Simulation summary

InP, film, in (110) orientation,, thickness ~10 Å, Sb replacing the outermost P atoms | HISS+SOC | ionization potential 4.82 eV
Ca2PdIn [P4/mmm], (110) face, film thickness 5.0 Å | DFT (LDA) | work function 3.24 eV
Ti3Ga [Pm-3n], neutral hydrogen in an interstitial position, 32-atom host supercell, Ga-rich regime | DFT-PBEsol | defect formation energy -0.53 eV
LaYGa2 [P4/mmm], (110) face, film thickness 15.3 Å | PET-OMat-S (machine-learned potential) | surface energy 0.86 J/m²
Ta3Mo3CN5 [P2] | DFT (r2SCAN) | computed band gap 0.00 eV
MgZrPtPd [F-43m] | hybrid DFT (HSE06) | density of states within about 0.2 eV of the Fermi level 0.498 states/eV per atom | mean Fermi velocity 6.408 10⁵ m/s
La3CrO [Pm-3m] | PBEsol+DMFT | largest lasting moment of a d shell in the paramagnet 4.721 μB | largest instantaneous moment of a d shell 4.757 μB
FrVTe2 [C2/c], (001) face, film thickness 11.3 Å | DFT (r2SCAN) | density of states within about 0.2 eV of the Fermi level 0.336 states/eV per atom | spin polarisation near the Fermi level 100 % | largest spin moment on one atom 2.214 μB
LiScRhSb [F-43m], Ru substituting for Rh, 1 in 8 | hybrid DFT (HSE06) (remark: doubtful: it includes the strain energy of another functional's geometry) | substitution energy 1.39 eV
TlSe-type InGaTe2, rhenium dopant on a gallium site, site fraction 1/8 | WC (remark: doubtful: it includes the strain energy of another functional's geometry) | substitution energy 3.37 eV
SbAsS3 [Pnma], Br substituting for S (2-fold site), 1 in 24 | DFT (LDA) | computed widest gap near the Fermi level 0.840 eV | computed gap between filled and empty levels 0.000 eV [experiment: SbAsS3 (amorphous): optical gap 1.93 eV (film, 298 K, indirect allowed Tauc fit, as-prepared, optical transmission)]
Fe5AgPt3Ni [Pmm2] | DFT (r2SCAN) | net moment 1.70 μB per atom